compound  symmetry  case  functional  remark  heat of formation [eV/atom]
GaPbV6  Pm-3, #200  -  SCAN  doubtful: it includes the strain energy of another functional's geometry  -0.05
CMo2NTi2  Pm, #6  -  MACE-MPA-0 (machine-learned potential)  -  -0.70
NiFe2C2  Pnnm  -  GGA-PBE  -  0.35
Al3N4Sc  P3m1, #156  -  LDA  doubtful: it includes the strain energy of another functional's geometry  -1.94
Se6Sn2Ti  C2/m, #12  -  LAK  doubtful: it includes the strain energy of another functional's geometry  -0.55
CaHfLa2  P-3m1, #164  -  GGA-PBE  -  0.21
InGaS2  I222  -  GGA-PBE  doubtful: it includes the strain energy of another functional's geometry  -0.44
AlGaIn2S6  R3, #146  -  GGA-PBEsol  -  -0.68
MnNi2Pt  Pmmm, #47  -  GGA-PBE  -  -0.14
Cd3SSeTe  Cc, #9  -  GGA-PBE  -  -0.56
Hf4CSb4  I4/mmm  -  PET-OMat-S (machine-learned potential)  -  0.10
ZrNbNi2Si4  Pmmm  -  GGA-PBEsol  -  -0.33
Co4MgNiO8  F-43m, #216  -  GGA-PBEsol  -  -1.35
Hf2Mo5N7  C2/m  -  r2SCAN+SOC  doubtful: it includes the strain energy of another functional's geometry  -0.66
Pd3Ni3Si2  Pmmm  -  rSCAN  doubtful: it includes the strain energy of another functional's geometry  -0.34
In2N4ScY  Cm, #8  -  GGA-PBEsol  doubtful: it includes the strain energy of another functional's geometry  -0.89
C8GeSi7  P3m1, #156  -  RPBE  doubtful: it includes the strain energy of another functional's geometry  -0.17
BiMoP3W  Cm, #8  -  TPSS  doubtful: it includes the strain energy of another functional's geometry  -0.09
FeLi2NiO4  I-4m2, #119  -  GGA-PBE  -  -1.44
LaLiO8W2  I-4, #82  -  GGA-PBEsol  -  -2.55
Ge4Mn2O14Pb3  P321, #150  -  PBE+U  -  -1.87
Cr3Cs2F12Li  R-3m, #166  -  PBE+U  -  -3.13
N8Nb7Ta  Fmm2, #42  -  revPBE  doubtful: it includes the strain energy of another functional's geometry  -1.20
Bi2SbTe3  P3m1  -  LDA  -  -0.14
Al2GaInO6  P-3m1, #164  -  GGA-PBEsol  -  -2.42
SeSnTe  -  2D sheet  PET-MAD-S 1.6 (machine-learned potential)  -  -0.22
Pb2HfNbO6  P4/mmm  -  GGA-PBE  doubtful: it includes the strain energy of another functional's geometry  -2.22
Ag2BaS2  P-3m1, #164  -  GGA-PBE  -  -0.89
SnGe  R3m  -  GGA-PBEsol  -  0.09
BaO6Ru2Sn  Imm2, #44  -  GGA-PBE  -  -1.32
VOF  R-3m  -  GGA-PBEsol  doubtful: it includes the strain energy of another functional's geometry  -2.38
GeMgO6Sc2  P4/mmm, #123  -  MACE-MPA-0 (machine-learned potential)  -  -2.35